First-principles data

rocksalt strontium selenide, ε_[001] = +0.75%, uniaxial by GGA-PBEsol -> calculated density 4.627 g/cm³, mean distance to the closest neighbouring atom 3.095 Å, shortest bond length from Se to its first coordination sphere 3.095 Å, distance from Se to its farthest first-shell neighbor 3.121 Å, mean ε_trans -0.091 %; vs lab value: unstrained SrSe (Fm-3m): density = 4.54 g/cm³